Simulation summary

According to ωB97M-V/C-PCM//B3LYP-D4, In–O bond cleavage in InF2(H2O)-OIn(OH)2(H2O) (a cluster model of In2O3) by F⁻ in aqueous solution (microsolvated by 3 extra waters, 1 mol/L etchant, metal binds the entering ligand first) (remark: this method missed its lab check; includes the metal's uptake of water; the metal may hold too few waters; forms with a further bridge, which can be much lower, were left out) has a ΔG(separated reactants → reactant complex) at 25 °C of -104.5 kJ mol⁻¹ and a relative Gibbs energy of the post-reaction complex (25 °C, separated reactants as zero) of -87.3 kJ mol⁻¹.
At the r2SCAN+rVV10 level, the reaction Zn-O + H2O → Zn-OH + H-O of one molecule with one Zn-O bond in ZnSnO3 (amorphous) (one site chosen for a low-lying TS, bond length 2 Å, attacked Zn neighbors: 4 O, leaving O neighbors: 2 Zn + 1 Sn, angles to the bond: 97°, 125°) (remark: this method missed its lab check on reaction energies; a learned potential made the glass; other bonds change too; the search is unsure in glasses with a metal; includes a lasting rearrangement of the glass) shows a ΔE_r with respect to the isolated gas molecule and the empty glass host (exothermic if < 0) of 0.00 eV.
At the rev-vdW-DF2 level, CH3 on F-precovered Ir(211) (12.8 F/nm²) (surface cell area 1.09 nm²) (remark: this method missed its lab check on clean surfaces; the layer rearranges into a higher form than its reference, and a lower one may exist) shows an E_ads (negative if bound) of -2.04 eV and a change in adsorbate binding energy from the clean surface (positive = weakened, negative = strengthened) of 0.67 eV.
According to harmonic transition-state theory on rev-vdW-DF2, *HCOOH → *HCOO + *H on C6H6*-precovered Mo(321), 1.2 C6H6* nm⁻² (surface cell area 1.67 nm²) (remark: this method missed its lab check on clean surfaces' barriers) has a log10 of the forward rate coefficient in s⁻¹ at 200 °C of 9.1, a log10 of the forward rate coefficient in s⁻¹ at 300 °C of 9.7, a log10 of the forward rate coefficient in s⁻¹ at 400 °C of 10.1 and a log10 of the reverse rate constant in s⁻¹ at 300 °C, per site at unit coverages of -3.8.